First-principles data

GW (G0W0 from PBE) predicts that SnHfO$_{4}$ (Cmmm) has a calculated E$_{g}$^dir of 4.059 eV.

GGA-PBEsol gives Zn$_{2}$SSe (P3m1) ((0001) in-plane biaxial strain of +2%, no out-of-plane cell relaxation) a calculated band gap of 1.20 eV.

rev-vdW-DF2 gives WNbSe2Te2 (P3m1) a volume of 23.6 Å³/atom.

optB88-vdW predicts that HfTe$_{2}$ (P-3m1) (under uniaxial strain of -4.5% in the [1-100] direction) (remark: without LO-TO splitting) has a highest Γ-point phonon frequency of 176 cm-1.

r²SCAN gives SnZr$_{3}$O$_{8}$ (C2/m) a volume of 12.7 Å³/atom.

rSCAN gives wurtzite GaN (P63mc) (-1% biaxial strain in the (0001) plane) a total energy per atom referenced to zero strain of 3.694 meV per atom and an average in-plane stress (tensile positive) of -4.786 GPa.

GGA-PBEsol predicts that SnSi3O8 (P2/m) (-1.5% uniaxial strain along [001]) has a lowest ω$_{opt}$(Γ) (< 0 if imaginary) of 167.8 cm-1, a mean electronic dielectric constant ε$_{∞}$ of 3.764 and a long-wavelength index of refraction (isotropic average) of 1.940.

GGA-PBE gives InHF2 (P4/mmm) (remark: without LO-TO splitting) a highest Γ-point phonon frequency of 1724 cm-1.

GGA-PBEsol predicts that NaAg3I4 (P-43m) (-1.5% biaxial strain in the (001) plane) has an average electron effective mass of 0.21 m_0.

PBEsol+U predicts that VMnO$_{3}$ (R-3) (remark: doubtful) has an electronic density of states near the Fermi level (within about 0.2 eV) of 0.524 states/eV per atom and a spin polarisation near the Fermi level of -99.97 %.

GGA-PBE predicts that Hg$_{2}$Mg$_{2}$Se$_{3}$Te (Cm) has a volume of 30.4 Å³/atom.

rSCAN gives GaScO$_{3}$ (Pnma) (remark: doubtful: it includes the strain energy of another functional's geometry) a formation energy per atom of -2.97 eV atom⁻¹.

vdW-DF-C09 gives Sn$_{2}$Ni$_{3}$Mn$_{3}$ (Amm2) (-1.2% equibiaxial strain in (001)) an electronic density of states near the Fermi level (within about 0.2 eV) of 0.871 states/eV per atom, a spin polarisation near the Fermi level of -5.07 % and a maximum site-projected spin moment of 2.169 μB.

r²SCAN gives a two-dimensional crystal of MoS$_{2}$ (+0.8% in-plane biaxial strain) an E$_{vac}$ − E$_{VBM}$ of 6.05 eV.

SCAN gives ZrSnSr$_{2}$O$_{6}$ (Fm-3m) a formation energy per atom of -3.10 eV atom⁻¹.

GGA-PBE predicts that PtCoFe$_{6}$ (P4/mmm) (under uniaxial strain of -1.2% in the [110] direction) has a cell parameter a of 4.095 Å, a c lattice constant of 5.859 Å, a volumetric mass density of 9.958 g/cm^3, a mean nearest-neighbour distance of 2.496 Å, a shortest center-to-vertex distance in the Co coordination polyhedron of 2.473 Å and a maximum distance from Co to its first-shell neighbors of 2.473 Å.